With HSE06, we obtain for the NiPd$_{3}$Sb$_{8}$(0001) surface (R$\bar{3}$, No. 148) (thickness t = 3.7 Å) (remark: doubtful) a density of states within about 0.2 eV of the Fermi energy of 0.275 states/eV per atom.
With GGA-PBEsol, we obtain for the (110) surface of La2AsSb (P4/mmm) (12.6 Å film) a density of states within about 0.2 eV of the Fermi energy of 0.076 states/eV per atom.
With GGA-PBEsol, we obtain for the (100) surface of Hf2PdSi2 (C2/m) (8.9 Å film) a density of states within about 0.2 eV of the Fermi energy of 0.599 states/eV per atom.
With TM, we obtain for Ta$_{3}$C$_{2}$ (R$\bar{3}$c, No. 167) a density of states within about 0.2 eV of the Fermi energy of 0.472 states/eV per atom.
Calculations on Pt$_{2}$B (Pnnm, No. 58) with HSE06 yield a density of states within about 0.2 eV of the Fermi energy of 0.171 states/eV per atom.
With mBEEF, we obtain for the Al$_{3}$CuNb$_{2}$(10$\bar{1}$0) surface (P6$_{3}$/mmc, No. 194) (thickness t = 4.4 Å) a density of states within about 0.2 eV of the Fermi energy of 0.824 states/eV per atom.
Calculations on the (100) surface of BaMgAg2In (I-4m2) (9.0 Å film) with GGA-PBEsol yield a density of states within about 0.2 eV of the Fermi energy of 0.525 states/eV per atom.
Calculations on the AgS$_{2}$(001) surface (Pa$\bar{3}$, No. 205) (thickness t = 6.1 Å) with GGA-PBEsol yield a density of states within about 0.2 eV of the Fermi energy of 0.761 states/eV per atom.
With r²SCAN, we obtain for Zr4GaPN2 (P-6m2) a density of states within about 0.2 eV of the Fermi energy of 0.298 states/eV per atom.
Calculations on the RuSrPF(100) surface (P4/nmm, No. 129) (thickness t = 8.0 Å) with HSE06 yield a density of states within about 0.2 eV of the Fermi energy of 0.232 states/eV per atom.
Calculations on Y$_{4}$SiGeS$_{2}$ (I$\bar{4}$m2, No. 119) with GGA-PBEsol yield a density of states within about 0.2 eV of the Fermi energy of 0.234 states/eV per atom, a Voigt–Reuss–Hill shear modulus of 52.50 GPa, an E$_{VRH}$ of 129.9 GPa, an elastic modulus C$_{11}$ of 202.9 GPa, an elastic modulus C$_{12}$ of 23.95 GPa and an elastic modulus C$_{13}$ of 22.05 GPa.
Calculations on a (101) slab of linzhiite (iron disilicide) (thickness t = 11.9 Å) with LDA yield a density of states within about 0.2 eV of the Fermi energy of 0.388 states/eV per atom.
With HSE06, we obtain for the (110) surface of AuCu2 (I4/mmm) (4.3 Å film) a density of states within about 0.2 eV of the Fermi energy of 0.277 states/eV per atom.
With r²SCAN, we obtain for the (100) surface of beta-MoB (Cmcm) (4.7 Å film) a density of states within about 0.2 eV of the Fermi energy of 0.675 states/eV per atom.
With r2SCAN+SOC, we obtain for the (110) surface of Hf4MoPd (P4/mmm) (9.4 Å film) a density of states within about 0.2 eV of the Fermi energy of 1.117 states/eV per atom.
Calculations on a (110) film of NbTi$_{2}$Sb (roughly 10 angstroms thick, using the ordered phase's crystallographic axes, outermost antimony atoms replaced by bismuth) with GGA-PBEsol yield a density of states within about 0.2 eV of the Fermi energy of 0.937 states/eV per atom.